Ti₂NbRu₃, (110)-oriented film, about 9 Å thick ({110} on the underlying cubic axes), with Co for the outermost Ru / GGA-PBEsol / work function: 4.2 eV
(1 0 0) monoclinic Ag₄ZnIn₂ surface [C2/m, no. 12], 11.9 Å film / GGA-PBEsol / work function: 4.0 eV
Y2ScRh3 [P4/mmm], (101) surface, 9.4 Å film / WC / work function: 2.6 eV
(0 1 0) monoclinic Ba₂N₂F surface [C2/c, no. 15], 4.1 Å film / r²SCAN+SOC / work function: 1.2 eV
(1 0 0) orthorhombic terbium cobaltite surface, 5.5 Å film / GGA-PBEsol / work function: 4.6 eV
HfFe4Ge6 [I-42m], (001) surface, 4.3 Å film / DFT-LDA / work function: 4.6 eV
(1 1 0) cubic WCr surface [Pm3̄m, no. 221], 8.5 Å film / r²SCAN / work function: 4.9 eV
Zr2Ti2C3 [C2/m], (001) surface, 10.5 Å film / HSE / work function: 3.4 eV
(0 0 1) cubic CmAs surface [Fm3̄m, no. 225], 5.8 Å film / HSE / work function: 3.4 eV
(1 1 0) tetragonal Sr₂MgAu surface [P4/mmm, no. 123], 13.4 Å film / r²SCAN+SOC / work function: 2.6 eV
(0 1 0) monoclinic Ba₃Pd₂Cu₂ surface [C2/m, no. 12], 4.4 Å film / HISS / work function: 2.1 eV
(0 1 0) orthorhombic Sr₂IrAuIn₄ surface [Amm2, no. 38], 11.2 Å film / DFT-LDA / work function: 3.3 eV
(0 1 0) monoclinic La₃GaO surface [C2/m, no. 12], 8.7 Å film / GGA-PBEsol / work function: 2.7 eV
UIr3 [Pm-3m], (111) surface, 4.6 Å film / GGA-PBEsol / work function: 4.1 eV
(1 0 0) tetragonal LaPdGeN surface [P4/nmm, no. 129], 3.9 Å film / r²SCAN+SOC (remark: doubtful) / work function: 2.8 eV
(0 0 1) orthorhombic SrMg₂Pt surface [Cmcm, no. 63], 16.2 Å film / GGA-PBEsol / work function: 3.2 eV
(1 1 0) tetragonal MoCu₅ surface [P4/mmm, no. 123], 3.6 Å film / GGA-PBEsol / work function: 4.7 eV
(1 0 1) tetragonal Zr₄NiP surface [P4/mcc, no. 124], 8.1 Å film / DFT-LDA / work function: 3.2 eV
NbNi2, (001) film, about 11 Å thick (on the ordered crystal's own axes) / AM05 / work function: 4.3 eV
Y2Hf2Ir3 [R-3m], (10-11) surface, 7.8 Å film / HSE / work function: 3.0 eV
(0 1 0) monoclinic Au₂GaTe₃ surface [Cc, no. 9], 19.7 Å film / r²SCAN+SOC / work function: 5.1 eV
TaNiSi [P-62m], (10-10) surface, 15.9 Å film / r²SCAN / work function: 3.9 eV
(0 0 1) orthorhombic NbPtSi surface [Pnma, no. 62], 3.7 Å film / HSE12 / work function: 4.3 eV
TiAu2 [I4/mmm], (101) surface, 6.3 Å film / r²SCAN / work function: 4.7 eV
PtTa₂Se₆, Mo at the Ta position (MoTa) in a sheet, 1 in 6 / HSE (remark: doubtful) / work function: 5.1 eV
(1 1 0) orthorhombic Mg₄La₂AuAg surface [Amm2, no. 38], 4.0 Å film / r²SCAN / work function: 2.6 eV
(0 0 1) orthorhombic ZrCuGe surface [Pnma, no. 62], 7.3 Å film / HISS / work function: 3.3 eV
Ta₅Mo₂, (001)-oriented film, about 14 Å thick ({310} on the underlying cubic axes) / DFT-LDA / work function: 3.5 eV
(0 1 0) orthorhombic ScCoP surface [Pnma, no. 62], 5.6 Å film / r²SCAN+rVV10 / work function: 3.9 eV
(101̄0) trigonal ScZr₂N₃ surface [P3̄m1, no. 164], 5.5 Å film / r²SCAN / work function: 4.0 eV
(1 1 0) tetragonal Ti₂MoAu surface [P4/mmm, no. 123], 6.8 Å film / mBEEF / work function: 4.4 eV
(0 0 1) cubic BaPdSn surface [P2₁3, no. 198], 10.6 Å film / HSE / work function: 3.3 eV